{"formula": "ZnBi2Te", "sg": "R3m", "xc": "SCAN+rVV10", "ΔHf [eV atom⁻¹]": -0.1}
{"formula": "Hf2TiNi", "sg": "P4mm", "xc": "GGA-PBEsol", "ΔHf [eV atom⁻¹]": -0.2}
{"formula": "TiWRu4Al2", "sg": "P4/mmm", "xc": "PET-OMAD-S (machine-learned potential)", "ΔHf [eV atom⁻¹]": -0.6}
{"formula": "Ta2GeSi3", "sg": "Amm2", "xc": "HSE", "remark": "doubtful: it includes the strain energy of another functional's geometry", "ΔHf [eV atom⁻¹]": -0.4}